Computed values

Ag4PdF5 (I4/m) was studied in r2SCAN, where its largest magnetic moment from the spin density integrated over an atomic sphere equals 1.25 μB.
La2Pd5Zn3 (Ibam) was studied in r2SCAN, where its perceptual lightness L* equals 76, its colour parameter a* equals 2, its b* equals 2 and its chroma C* equals 3.
GePSe (Pnna) was studied in r2SCAN+rVV10, where its m*e (∥ layers) equals 0.93 mₑ, its electron density-of-states effective mass equals 1.0 mₑ, its effective density of states in the conduction band at 300 K equals 2.7e+19 cm⁻³, its E_CB2 − E_CB1 equals 0.16 eV, its effective mass (holes) equals 0.87 mₑ and its in-plane hole mass equals 0.91 mₑ.
Er2InPd2 (No. 127) was studied in r2SCAN, where its absolute value of the nuclear quadrupole coupling constant of indium equals 178 MHz and its highest zero-field quadrupole resonance frequency of the In nuclei equals 29.6 MHz.
B5Ir11Mg6 (No. 25) was studied in r2SCAN, where its average Bader volume of Mg equals 5.0 Å3, its average Bader volume of Ir equals 20.3 Å3 and its average Bader volume of B equals 6.4 Å3.
Within HSE06, BaCa2F8V (No. 10) is found to have a theoretical smallest direct band-gap energy Eg,dir of 3.65 eV.
Within r2SCAN, Mg7Ag2Ga (P3m1) is found to have a worst-axis ρ0λ of 19.8 ×10⁻¹⁶ Ω m².
Within r2SCAN, C10H7ClN4 (P-1) is found to have a r2SCAN gap without SOC of 3.26 eV.
CuO4Ru (No. 14) was studied in HSE06, where its theoretical smallest direct band-gap energy Eg,dir equals 0.73 eV.
AgCu2Y3 (No. 123) was studied in r2SCAN, where its electric field gradient Vzz at Cu equals 0.27 ×10²¹ V/m², its quadrupole asymmetry parameter for copper equals 0.00, its absolute value of the nuclear quadrupole coupling constant of copper equals 1.44 MHz, its highest zero-field quadrupole resonance frequency of the Cu nuclei equals 0.718 MHz, its electric field gradient Vzz at Ag equals -0.99 ×10²¹ V/m² and its quadrupole asymmetry parameter for silver equals 0.00.
Within r2SCAN, CaSiTeO6 (P-31c) is found to have a heat of formation of -2.31 eV per atom.
Within r2SCAN, AgAu2Ta (No. 160) is found to have an average Bader volume of Ta of 15.2 Å3, an average Bader volume of Ag of 16.9 Å3 and an average Bader volume of Au of 19.1 Å3.